DFT results

When an O atom (neighbours Ga at 1.85 Å (which has 4 O), Zn at 2.11 Å (4 O), Zn at 2.14 Å (4 O), In at 2.17 Å (6 O)) in amorphous InGaZnO4 (defect-free, quenched sample 2, 1 eV broadening, energy scale calibrated to ZnO's measured peak) is calculated with LAK with a full core hole on r2SCAN geometries (remark: such values missed their lab check; a learned potential made the glass), the oxygen K-edge photoabsorption onset (defined by σ reaching 0.25 Mb) is 532.59 eV, the spectral centroid E_c of the oxygen K-edge absorption in the range 528 to 548 eV is 538.10 eV, the O K-edge XAS peak position (1st of 2 peaks) is 534.3 eV and the hν at the 2nd of 2 O K-edge absorption maxima is 538.0 eV.

We ran LAK with a full core hole on r2SCAN geometries on an O atom (neighbours Zn at 1.96 Å (which has 4 O), Zn at 2.06 Å (5 O), Zn at 2.10 Å (5 O), In at 2.15 Å (6 O)) in amorphous mixed oxide of indium, gallium and zinc in the atomic proportions 5:1:6 (sample 1, generated by quenching, no defect introduced, smeared by 1 eV, energy axis anchored to the peak position measured for ZnO) (remark: such values missed their lab check; a learned potential made the glass) and found that its oxygen K-edge photoabsorption onset (defined by σ reaching 0.25 Mb) is 531.53 eV, its spectral centroid E_c of the oxygen K-edge absorption in the range 528 to 548 eV is 538.49 eV, its O K-edge XAS peak position (1st of 2 peaks) is 533.4 eV and its hν at the 2nd of 2 O K-edge absorption maxima is 537.0 eV.

When an O atom (neighbours Zn at 1.91 Å (which has 3 O), Ga at 1.93 Å (4 O), Zn at 1.99 Å (4 O), Zn at 2.17 Å (4 O); 2.67 Å from the defect) at an O vacancy (charge 0; the missing O was bonded to 1 Ga and 3 Zn; nearest metals Zn at 1.5 Å, Ga at 1.5 Å, Zn at 2.0 Å, Zn at 2.3 Å and Zn at 3.4 Å) in amorphous In-Ga-Zn oxide (In:Ga:Zn = 1:3:6) (1 eV broadening, energy scale calibrated to ZnO's measured peak) is calculated with r2SCAN with half a core hole (remark: such values missed their lab check; a learned potential made the glass), the oxygen K-edge photoabsorption onset (defined by σ reaching 0.25 Mb) is 531.94 eV, the spectral centroid E_c of the oxygen K-edge absorption in the range 528 to 548 eV is 538.86 eV, the O K-edge XAS peak position (1st of 5 peaks) is 533.3 eV, the hν at the 2nd of 5 O K-edge absorption maxima is 535.5 eV, the O K-edge absorption peak energy (3rd of 5 peaks) is 536.9 eV and the oxygen K-edge absorption peak energy (4th of 5 peaks) is 538.7 eV.

When the mean spectrum of 8 random O atoms in amorphous mixed oxide of indium, gallium and zinc in the atomic proportions 3:1:2 (sample 2, generated by quenching, no defect introduced, smeared by 1 eV, energy axis anchored to the peak position measured for ZnO) is calculated with r2SCAN with half a core hole (remark: such values missed their lab check; a learned potential made the glass), the oxygen K-edge photoabsorption onset (defined by σ reaching 0.25 Mb) is 531.80 eV, the spectral centroid E_c of the oxygen K-edge absorption in the range 528 to 548 eV is 538.68 eV, the O K-edge XAS peak position (1st of 3 peaks) is 534.6 eV, the hν at the 2nd of 3 O K-edge absorption maxima is 536.9 eV and the O K-edge absorption peak energy (3rd of 3 peaks) is 546.4 eV.

When an O atom (neighbours Zn at 1.99 Å (which has 4 O), In at 2.07 Å (5 O), In at 2.09 Å (5 O)) in amorphous mixed oxide of indium, gallium and zinc in the atomic proportions 3:1:1 (sample 2, generated by quenching, no defect introduced, smeared by 1 eV, energy axis anchored to the peak position measured for ZnO) is calculated with r2SCAN with a full core hole (remark: such values missed their lab check; a learned potential made the glass), the oxygen K-edge photoabsorption onset (defined by σ reaching 0.25 Mb) is 530.90 eV, the spectral centroid E_c of the oxygen K-edge absorption in the range 528 to 548 eV is 538.51 eV, the O K-edge XAS peak position (1st of 3 peaks) is 533.3 eV, the hν at the 2nd of 3 O K-edge absorption maxima is 539.0 eV and the O K-edge absorption peak energy (3rd of 3 peaks) is 543.5 eV.

We ran LAK with a full core hole on r2SCAN geometries on the O atom (of those within 4 Å) whose 1s level changes most at an O vacancy (charge 0) in amorphous mixed oxide of indium, gallium and zinc in the atomic proportions 2:1:1 (remark: such values missed their lab check; a learned potential made the glass; some sites may ionize in a larger cell; some sites include a lasting rearrangement of the glass) and found that its photon energy at which the O K-edge absorption cross-section rises to 0.25 Mb (mean of 16 sites, 1 eV broadening, calibrated on the experimental ZnO peak) is 531.33 eV, its lowest site-resolved O K-edge NEXAFS onset (16 sites, threshold of 0.25 Mb, spectra broadened by 1 eV and calibrated to the experimental peak of ZnO) is 530.45 eV, its O K-edge onset (σ = 0.25 Mb, 1 eV broadening, calibrated to expt. ZnO peak, max. of 16 sites) is 532.01 eV, its 1σ(E_onset) for O K-edge absorption over 16 sites is 0.39 eV, its average O K-edge XAS onset for the 3 atoms with 2 In and 1 Ga nearest neighbors (σ_abs = 0.25 Mb, 1 eV broadening, calibrated against the measured peak of ZnO) is 531.62 eV and its average O K-edge XAS onset for the 4 atoms with 2 In and 1 Zn nearest neighbors (σ_abs = 0.25 Mb, 1 eV broadening, calibrated against the measured peak of ZnO) is 530.91 eV.

We ran LAK with a full core hole on r2SCAN geometries on an O atom (neighbours Zn at 1.95 Å (which has 4 O), In at 2.06 Å (5 O), In at 2.16 Å (5 O), In at 2.64 Å (6 O)) in amorphous mixed oxide of indium, gallium and zinc in the atomic proportions 2:1:2 (sample 4, generated by quenching, no defect introduced, smeared by 1 eV, energy axis anchored to the peak position measured for ZnO) (remark: such values missed their lab check; a learned potential made the glass) and found that its oxygen K-edge photoabsorption onset (defined by σ reaching 0.25 Mb) is 531.56 eV, its spectral centroid E_c of the oxygen K-edge absorption in the range 528 to 548 eV is 537.97 eV, its O K-edge XAS peak position (1st of 3 peaks) is 533.5 eV, its hν at the 2nd of 3 O K-edge absorption maxima is 536.3 eV and its O K-edge absorption peak energy (3rd of 3 peaks) is 537.9 eV.

We ran r2SCAN with a full core hole on an O atom (neighbours Ga at 1.97 Å (which has 5 O), In at 2.10 Å (5 O), In at 2.29 Å (5 O), In at 2.33 Å (5 O)) in amorphous In-Ga oxide (In:Ga = 1:1) (defect-free, quenched sample 1, rearranged to a lower form, 1 eV broadening, energy scale calibrated to ZnO's measured peak) (remark: such values missed their lab check; a learned potential made the glass) and found that its oxygen K-edge photoabsorption onset (defined by σ reaching 0.25 Mb) is 531.74 eV, its spectral centroid E_c of the oxygen K-edge absorption in the range 528 to 548 eV is 538.35 eV, its O K-edge XAS peak position (1st of 4 peaks) is 533.0 eV, its hν at the 2nd of 4 O K-edge absorption maxima is 535.0 eV, its O K-edge absorption peak energy (3rd of 4 peaks) is 537.1 eV and its oxygen K-edge absorption peak energy (4th of 4 peaks) is 539.5 eV.

We ran r2SCAN with a full core hole on an O atom (neighbours Ga at 1.86 Å (which has 4 O), Ga at 1.90 Å (4 O), Ga at 1.94 Å (5 O)) in amorphous-phase Ga2O3 (sample 4, generated by quenching, no defect introduced, smeared by 1 eV, energy axis anchored to the peak position measured for ZnO) (remark: such values missed their lab check; a learned potential made the glass) and found that its oxygen K-edge photoabsorption onset (defined by σ reaching 0.25 Mb) is 533.30 eV, its spectral centroid E_c of the oxygen K-edge absorption in the range 528 to 548 eV is 538.42 eV, its O K-edge XAS peak position (1st of 2 peaks) is 534.8 eV and its hν at the 2nd of 2 O K-edge absorption maxima is 537.4 eV.

We ran LAK with a full core hole on r2SCAN geometries on an O atom (neighbours Zn at 1.98 Å (which has 4 O), Zn at 1.98 Å (4 O), Zn at 2.04 Å (5 O), In at 2.27 Å (6 O)) in amorphous In-Ga-Zn oxide (In:Ga:Zn = 1:1:4) (defect-free, quenched sample 4, 1 eV broadening, energy scale calibrated to ZnO's measured peak) (remark: such values missed their lab check; a learned potential made the glass) and found that its oxygen K-edge photoabsorption onset (defined by σ reaching 0.25 Mb) is 531.68 eV, its spectral centroid E_c of the oxygen K-edge absorption in the range 528 to 548 eV is 538.42 eV, its O K-edge XAS peak position (1st of 3 peaks) is 534.2 eV, its hν at the 2nd of 3 O K-edge absorption maxima is 538.0 eV and its O K-edge absorption peak energy (3rd of 3 peaks) is 541.2 eV.

When an O atom (neighbours In at 2.10 Å (which has 5 O), In at 2.12 Å (5 O), In at 2.30 Å (6 O), In at 2.30 Å (6 O)) in amorphous-phase In2O3 (sample 4, generated by quenching, no defect introduced, smeared by 1 eV, energy axis anchored to the peak position measured for ZnO) is calculated with r2SCAN with half a core hole (remark: such values missed their lab check; a learned potential made the glass), the oxygen K-edge photoabsorption onset (defined by σ reaching 0.25 Mb) is 531.38 eV, the spectral centroid E_c of the oxygen K-edge absorption in the range 528 to 548 eV is 538.30 eV, the O K-edge XAS peak position (1st of 3 peaks) is 533.5 eV, the hν at the 2nd of 3 O K-edge absorption maxima is 538.0 eV and the O K-edge absorption peak energy (3rd of 3 peaks) is 543.4 eV.

When an O atom (neighbours Ga at 1.85 Å (which has 4 O), In at 2.12 Å (4 O), In at 2.17 Å (6 O)) in amorphous In-Ga-O with In:Ga = 3:1 (sample 2, generated by quenching, no defect introduced, smeared by 1 eV, energy axis anchored to the peak position measured for ZnO) is calculated with r2SCAN with half a core hole (remark: such values missed their lab check; a learned potential made the glass), the oxygen K-edge photoabsorption onset (defined by σ reaching 0.25 Mb) is 531.87 eV, the spectral centroid E_c of the oxygen K-edge absorption in the range 528 to 548 eV is 538.22 eV, the O K-edge XAS peak position (1st of 4 peaks) is 533.6 eV, the hν at the 2nd of 4 O K-edge absorption maxima is 535.8 eV, the O K-edge absorption peak energy (3rd of 4 peaks) is 537.5 eV and the oxygen K-edge absorption peak energy (4th of 4 peaks) is 539.9 eV.

We ran LAK with a full core hole on r2SCAN geometries on an O atom (neighbours Ga at 1.92 Å (which has 4 O), Ga at 1.96 Å (5 O), Zn at 1.99 Å (4 O), In at 2.27 Å (6 O)) in amorphous mixed oxide of indium, gallium and zinc in the atomic proportions 4:1:1 (sample 4, generated by quenching, no defect introduced, smeared by 1 eV, energy axis anchored to the peak position measured for ZnO) (remark: such values missed their lab check; a learned potential made the glass) and found that its oxygen K-edge photoabsorption onset (defined by σ reaching 0.25 Mb) is 532.73 eV, its spectral centroid E_c of the oxygen K-edge absorption in the range 528 to 548 eV is 538.59 eV, its O K-edge XAS peak position (1st of 2 peaks) is 534.9 eV and its hν at the 2nd of 2 O K-edge absorption maxima is 537.6 eV.

We ran LAK with a full core hole on r2SCAN geometries on an O atom (neighbours Ga at 1.83 Å (which has 4 O), Zn at 1.92 Å (4 O), In at 2.12 Å (5 O)) in amorphous mixed oxide of indium, gallium and zinc in the atomic proportions 5:1:3 (sample 2, generated by quenching, no defect introduced, smeared by 1 eV, energy axis anchored to the peak position measured for ZnO) (remark: such values missed their lab check; a learned potential made the glass) and found that its oxygen K-edge photoabsorption onset (defined by σ reaching 0.25 Mb) is 531.92 eV, its spectral centroid E_c of the oxygen K-edge absorption in the range 528 to 548 eV is 538.66 eV, its O K-edge XAS peak position (1st of 3 peaks) is 535.9 eV, its hν at the 2nd of 3 O K-edge absorption maxima is 538.4 eV and its O K-edge absorption peak energy (3rd of 3 peaks) is 545.6 eV.

We ran r2SCAN with a full core hole on an O atom (neighbours Ga at 1.86 Å (which has 4 O), Zn at 1.99 Å (4 O), In at 2.17 Å (4 O), Zn at 2.21 Å (5 O); 3.74 Å from the defect) at an O vacancy (charge 0; the missing O was bonded to 2 In and 2 Zn; nearest metals Zn at 1.7 Å, In at 1.8 Å, In at 2.5 Å, Zn at 2.6 Å and Zn at 3.5 Å) in amorphous mixed oxide of indium, gallium and zinc in the atomic proportions 1:1:2 (broadening of 1 eV, energy axis shifted so the ZnO peak matches experiment) (remark: such values missed their lab check; a learned potential made the glass) and found that its oxygen K-edge photoabsorption onset (defined by σ reaching 0.25 Mb) is 532.26 eV, its spectral centroid E_c of the oxygen K-edge absorption in the range 528 to 548 eV is 538.50 eV and its energy of the absorption maximum in the single-peaked O K-edge spectrum is 536.5 eV.

When an O atom (of a hydroxyl; neighbours Ga at 1.89 Å (which has 4 O), Zn at 2.10 Å (4 O); H at 0.970 Å; 0.97 Å from the defect) at interstitial H (charge +1; as a hydroxyl; nearest metals Ga at 2.3 Å, Zn at 2.4 Å, Ga at 3.3 Å, Zn at 3.3 Å and Zn at 3.4 Å) in amorphous mixed oxide of indium, gallium and zinc in the atomic proportions 1:3:2 (broadening of 1 eV, energy axis shifted so the ZnO peak matches experiment) is calculated with LAK with a full core hole on r2SCAN geometries (remark: such values missed their lab check; a learned potential made the glass), the oxygen K-edge photoabsorption onset (defined by σ reaching 0.25 Mb) is 533.42 eV, the spectral centroid E_c of the oxygen K-edge absorption in the range 528 to 548 eV is 539.11 eV, the O K-edge XAS peak position (1st of 2 peaks) is 535.4 eV and the hν at the 2nd of 2 O K-edge absorption maxima is 542.2 eV.

When an O atom (of a hydroxyl; neighbours In at 2.29 Å (which has 6 O), In at 2.34 Å (6 O), In at 2.43 Å (6 O); H at 0.974 Å; 0.97 Å from the defect) at interstitial H (charge +1; as a hydroxyl; nearest metals In at 2.6 Å, In at 2.7 Å, In at 2.7 Å, Ga at 2.9 Å and In at 3.0 Å) in amorphous mixed oxide of indium, gallium and zinc in the atomic proportions 10:1:1 (broadening of 1 eV, energy axis shifted so the ZnO peak matches experiment) is calculated with LAK with a full core hole on r2SCAN geometries (remark: such values missed their lab check; a learned potential made the glass), the oxygen K-edge photoabsorption onset (defined by σ reaching 0.25 Mb) is 533.37 eV, the spectral centroid E_c of the oxygen K-edge absorption in the range 528 to 548 eV is 538.91 eV and the energy of the absorption maximum in the single-peaked O K-edge spectrum is 535.7 eV.

We ran r2SCAN with half a core hole on an O atom (neighbours Zn at 1.98 Å (which has 4 O), In at 2.12 Å (5 O), In at 2.13 Å (5 O), In at 2.31 Å (6 O)) in amorphous In-Zn-O with In:Zn = 1:3 (sample 2, generated by quenching, no defect introduced, smeared by 1 eV, energy axis anchored to the peak position measured for ZnO) (remark: such values missed their lab check; a learned potential made the glass) and found that its oxygen K-edge photoabsorption onset (defined by σ reaching 0.25 Mb) is 531.37 eV, its spectral centroid E_c of the oxygen K-edge absorption in the range 528 to 548 eV is 538.78 eV, its O K-edge XAS peak position (1st of 3 peaks) is 534.2 eV, its hν at the 2nd of 3 O K-edge absorption maxima is 539.5 eV and its O K-edge absorption peak energy (3rd of 3 peaks) is 545.6 eV.